DFT results

Y2MgAl (space group P4/mmm, tetragonal) | WC | near-Fermi-level density of states (DOS, window half-width ≈ 0.2 eV): 0.684 states/eV per atom | average Fermi velocity: 2.956 10⁵ m/s
B2 NiMn (space group Pm-3m, cubic), +3% [001] uniaxial strain | r²SCAN | near-Fermi-level density of states (DOS, window half-width ≈ 0.2 eV): 0.440 states/eV per atom | average Fermi velocity: 4.781 10⁵ m/s | spin polarization near the Fermi level: -27.63 % | highest spin moment of any atom: 3.850 μ_B | ΔE vs. the undeformed cell: 1.763 meV atom⁻¹ | uniaxial stress σ (positive in tension): 1.143 GPa
Ta3MoSi2 (space group Fmm2, orthorhombic) | DFT-LDA | near-Fermi-level density of states (DOS, window half-width ≈ 0.2 eV): 0.801 states/eV per atom
Au2AgAl (space group P4/mmm), on the lattice of Au2AgZn | HSE | near-Fermi-level density of states (DOS, window half-width ≈ 0.2 eV): 0.218 states/eV per atom | average Fermi velocity: 12.33 10⁵ m/s
Ir3In (space group I4/mmm, tetragonal) | vdW-DF3-opt2 | near-Fermi-level density of states (DOS, window half-width ≈ 0.2 eV): 0.648 states/eV per atom | average Fermi velocity: 2.575 10⁵ m/s
CaCuAl6 (space group P4/mmm, tetragonal) | HSE | near-Fermi-level density of states (DOS, window half-width ≈ 0.2 eV): 0.213 states/eV per atom
Sc2Si (space group Cmcm, orthorhombic) | HSE | near-Fermi-level density of states (DOS, window half-width ≈ 0.2 eV): 0.308 states/eV per atom
MnFe2Si (space group Fm-3m, cubic), -0.75% [001] uniaxial strain | GGA-PBEsol | near-Fermi-level density of states (DOS, window half-width ≈ 0.2 eV): 0.984 states/eV per atom | average Fermi velocity: 1.335 10⁵ m/s | spin polarization near the Fermi level: 98.05 % | highest spin moment of any atom: 2.408 μ_B | ΔE vs. the undeformed cell: -0.039 meV atom⁻¹ | uniaxial stress σ (positive in tension): -0.234 GPa
TaCuAl2 (space group P4/mmm, tetragonal) | r²SCAN | near-Fermi-level density of states (DOS, window half-width ≈ 0.2 eV): 0.244 states/eV per atom | average Fermi velocity: 6.706 10⁵ m/s | isotropic shear modulus μ (Hill approximation): 96.84 GPa | Young's modulus E in the Hill approximation: 240.7 GPa | elastic modulus C11: 267.3 GPa | elastic modulus C12: 105.5 GPa
Ir3Au (space group R-3m, rhombohedral), +2% biaxial strain in (0001), no Poisson relaxation | TASK | near-Fermi-level density of states (DOS, window half-width ≈ 0.2 eV): 0.888 states/eV per atom | average Fermi velocity: 5.475 10⁵ m/s
Pt2Au (space group I4/mmm, tetragonal) | r²SCAN | near-Fermi-level density of states (DOS, window half-width ≈ 0.2 eV): 1.196 states/eV per atom | average Fermi velocity: 3.716 10⁵ m/s | polarization-averaged intraband plasma energy: 6.322 eV | ab-plane unscreened plasma frequency: 6.643 eV | unscreened plasma frequency along c: 5.624 eV | ⟨ρλ⟩ (orientational average): 6.693 10⁻¹⁶ Ω m²
Cu3AsS4 (space group P-43m), +1% biaxial strain in the (111) plane | optB86b-vdW | near-Fermi-level density of states (DOS, window half-width ≈ 0.2 eV): 0.335 states/eV per atom
BaPtCu (space group P-6m2, hexagonal) | HSEsol+SOC | near-Fermi-level density of states (DOS, window half-width ≈ 0.2 eV): 0.301 states/eV per atom | average Fermi velocity: 7.774 10⁵ m/s
L10 VPt | LAK | near-Fermi-level density of states (DOS, window half-width ≈ 0.2 eV): 0.624 states/eV per atom | average Fermi velocity: 4.860 10⁵ m/s
ZrNiGe2 (space group P4/nmm, tetragonal) | r2SCAN+rVV10 | near-Fermi-level density of states (DOS, window half-width ≈ 0.2 eV): 0.606 states/eV per atom
CaPtAs (space group P-6m2) | r²SCAN | near-Fermi-level density of states (DOS, window half-width ≈ 0.2 eV): 0.433 states/eV per atom | polarization-averaged intraband plasma energy: 5.227 eV | ab-plane unscreened plasma frequency: 6.001 eV | unscreened plasma frequency along c: 3.153 eV | ⟨ρλ⟩ (orientational average): 14.00 10⁻¹⁶ Ω m² | basal-plane ρλ: 11.50 10⁻¹⁶ Ω m²
PbSiP2 (space group I-42d), on the lattice of CdSiP2 | r²SCAN | near-Fermi-level density of states (DOS, window half-width ≈ 0.2 eV): 0.231 states/eV per atom
MoMnFeAl (space group P4mm, tetragonal), +3.6% isotropic strain within the (100) plane | MS1 | near-Fermi-level density of states (DOS, window half-width ≈ 0.2 eV): 0.332 states/eV per atom | average Fermi velocity: 3.217 10⁵ m/s | ΔE vs. the undeformed cell: 43.64 meV atom⁻¹ | mean biaxial stress (tension positive): 15.08 GPa
Ta2Ge (space group I4/mcm, tetragonal), in the unit cell of Hf2Ge | mBEEF | near-Fermi-level density of states (DOS, window half-width ≈ 0.2 eV): 0.638 states/eV per atom
2H-TaS2, -1.5% isotropic strain within the (0001) plane | HSE06+D3(BJ) | near-Fermi-level density of states (DOS, window half-width ≈ 0.2 eV): 0.577 states/eV per atom | ΔE vs. the undeformed cell: 7.772 meV atom⁻¹ | mean biaxial stress (tension positive): -4.742 GPa
Ba2CuO2F2 (space group I4/mmm, tetragonal), +5.4% shear, axes [110] and [001] | TM | near-Fermi-level density of states (DOS, window half-width ≈ 0.2 eV): 0.107 states/eV per atom
ordered Sr0.5Ca0.5Br (space group R-3m, rhombohedral) | r2SCAN-L | near-Fermi-level density of states (DOS, window half-width ≈ 0.2 eV): 0.593 states/eV per atom | average Fermi velocity: 3.040 10⁵ m/s
V3Co2Ir (space group C2/m) | HSE | near-Fermi-level density of states (DOS, window half-width ≈ 0.2 eV): 0.770 states/eV per atom
TaAs2 (space group P4/nmm) | DFT-LDA | near-Fermi-level density of states (DOS, window half-width ≈ 0.2 eV): 0.353 states/eV per atom
Hf2Cr3Mn (space group R-3m), +3.6% uniaxial strain along [11-20] | LDA (VWN) | near-Fermi-level density of states (DOS, window half-width ≈ 0.2 eV): 0.737 states/eV per atom
SrCaPt3Zn (space group R3m), +1.5% uniaxial strain along [1-100] | BEEF-vdW | near-Fermi-level density of states (DOS, window half-width ≈ 0.2 eV): 0.321 states/eV per atom | ΔE vs. the undeformed cell: 1.742 meV atom⁻¹ | uniaxial stress σ (positive in tension): 1.846 GPa
Nb2CrFe (space group Fm-3m, cubic) | GGA-PBEsol | near-Fermi-level density of states (DOS, window half-width ≈ 0.2 eV): 0.659 states/eV per atom | isotropic shear modulus μ (Hill approximation): 85.54 GPa | Young's modulus E in the Hill approximation: 228.5 GPa | elastic modulus C11: 422.9 GPa | elastic modulus C12: 135.7 GPa | elastic modulus C44: 59.65 GPa
Hf2CN (space group P63/mmc, hexagonal) | r²SCAN | near-Fermi-level density of states (DOS, window half-width ≈ 0.2 eV): 0.318 states/eV per atom
Cu3Ir4Si2 (space group P-3m1, trigonal) | HSE | near-Fermi-level density of states (DOS, window half-width ≈ 0.2 eV): 0.355 states/eV per atom
tetragonal TiIr | HISS | near-Fermi-level density of states (DOS, window half-width ≈ 0.2 eV): 0.482 states/eV per atom | average Fermi velocity: 6.344 10⁵ m/s | ΔE relative to Cmmm: 71.81 meV atom⁻¹
MoPt2 (space group Immm, orthorhombic), -3% [010] uniaxial strain | r²SCAN | near-Fermi-level density of states (DOS, window half-width ≈ 0.2 eV): 0.591 states/eV per atom | average Fermi velocity: 5.309 10⁵ m/s | ΔE vs. the undeformed cell: 10.94 meV atom⁻¹ | uniaxial stress σ (positive in tension): -7.644 GPa
Ca2CdSi (space group Fm-3m) | HSE | near-Fermi-level density of states (DOS, window half-width ≈ 0.2 eV): 0.199 states/eV per atom | average Fermi velocity: 4.415 10⁵ m/s | isotropic shear modulus μ (Hill approximation): 28.26 GPa | Young's modulus E in the Hill approximation: 68.63 GPa | elastic modulus C11: 69.72 GPa | elastic modulus C12: 25.21 GPa